Crystal  Space group  Case  Method  Remark  Result
a parallel bilayer of MgBr2 on SnSe2 in AbC BcA stacking  -  sites lettered from the bottom, anions in capitals, strained to a common lattice  HSE06 on r²SCAN+rVV10 geometries  not checked against measurements  calculated band gap 1.46 eV
zinc blende Al0.75Sc0.25N with Ca on 2.08% of the cation sites and Si on 2.08% of the cation sites  -  stress-free, one quasi-random Al34Sc12SiCaN48 cell  LDA  the same calculation in HSE06 missed its lab check  calculated band gap (counting any defect levels) 2.32 eV
Lu-doped monoclinic HfO2 (P21/c) with Lu on 6.25% of cation sites and charge-compensating vacancies on 1.56% of O sites  -  in-plane cell vectors of the polar phase's (001) plane scaled by -2% biaxial strain, own orientation of lowest energy, one special quasi-random Hf30Lu2O63 cell  r²SCAN  not checked against measurements  calculated band gap (counting any defect levels) 4.09 eV
polar orthorhombic (Pca21) ZrO2 with Sr on 3.12% of the cation sites and W on 3.12% of the cation sites  -  stress-free, one quasi-random Zr30SrWO64 cell, uniform polarization reversal through the tetragonal structure  HSE06 on r²SCAN+rVV10 geometries  -  calculated band gap (at the transition state) 4.21 eV
stack of two identically oriented MoSi2N4 monolayers in the AbBcBbA BcCaCcB arrangement  -  layers pressed together at 2 GPa, registry given from bottom to top, anions as capital letters  r²SCAN+rVV10  not checked against measurements  calculated band gap 1.68 eV
polar o-phase (Pca21) HfO2 containing uncompensated O vacancies at a site concentration of 3.12%  -  (001) orientation, -2% equibiaxial strain, Hf32O62 simulation cell, homogeneous P reversal via Pbcm, O traversing the metal-ion planes  HSE06 on r²SCAN+rVV10 geometries  -  calculated band gap (at the transition state) 2.74 eV
Ba5Ti4O13  Fmm2  -  HSE06 on r²SCAN+rVV10 geometries  -  calculated band gap 3.71 eV
P42/nmc tetragonal ZrO2 containing 6.25% calcium and 6.25% molybdenum on the metal sites  -  zero external stress, random alloy modelled by one Zr28Ca2Mo2O64 SQS  HSE06 on r²SCAN+rVV10 geometries  not checked against measurements  calculated band gap (counting any defect levels) 3.55 eV
rutile TiO2 with 1 Zn for Ti and 1 interstitial Zn in 8 formula units  -  lowest arrangement found, stress-free, space group P1  DD-PBE0 on r²SCAN+rVV10 geometries  not checked against measurements; functionals give different forms of the rutile cell  calculated band gap 3.40 eV
wurtzite GaN alloyed with Zn and Sn at 4.17% and 4.17% of the cation sites, respectively  -  stress-free, one Ga44Zn2Sn2N48 SQS, homogeneous ferroelectric reversal along the path through the layered-hexagonal nonpolar reference  HSE06 on r²SCAN+rVV10 geometries  -  calculated band gap (at the transition state) 2.49 eV
tetragonal (P42/nmc) HfO2 with Al on 3.12% of the cation sites, Sc on 3.12% of the cation sites and compensating vacancies on 1.56% of the O sites  -  stress-free, one quasi-random Hf30AlScO63 cell  HSE06  not checked against measurements; the tetragonal cell is distorted, and is tetragonal only on average  calculated band gap (counting any defect levels) 6.05 eV
antiparallel two-layer stack with HfSe2 below, MgBr2 above and atomic planes ordered AbC AcB from the bottom up  -  stacking listed bottom to top, anions in uppercase, layers strained to a common in-plane lattice constant  rev-vdW-DF2 with spin-orbit coupling  not checked against measurements  calculated band gap 0.43 eV